Calculated properties

Within HSE06, a Si dangling bond (backed by three C) near the interface of nitrided SiO2 on the polar faces of 4H-SiC (0.7 Å into the 4H-SiC from interface 1, the Si face, (0001), of 4H-SiC against nitrided SiO2, total charge 0, reaction: Si• + H2 → Si-H + H) (remark: one path at one site in one model; the end is hardly a minimum; this method missed its lab check) is found to have a ΔEFS vs. DB⁰ + H2(g) of 0.84 eV.
an N DB with two Si back bonds near the Si3N4/Al0.25Ga0.75N interfaces on the polar faces (3.3 Å into the amorphous Si3N4 from interface 2, the N face, (000-1), of Al0.25Ga0.75N against Si3N4, total charge 0, reaction: N• + H2 → N-H + H) was studied in r²SCAN+rVV10 (remark: one path at one site in one model; the released atom ends up bonded, not free; not checked against measurements), where its ΔEFS vs. DB⁰ + H2(g) equals -0.84 eV and its total-energy change from separated reactants to separated products equals 0.37 eV.
Within r²SCAN+rVV10, an unsaturated bond on a Ga atom bonded to three N atoms, close to the interface of Si3N4 on GaN(1-100) (0.7 Å into the GaN from interface 1, total charge 0, reaction: Ga• + H2 → Ga-H + H) (remark: one path at one site in one model; the end was held apart, and is no minimum; not checked against measurements) is found to have a ΔEFS vs. DB⁰ + H2(g) of 1.52 eV.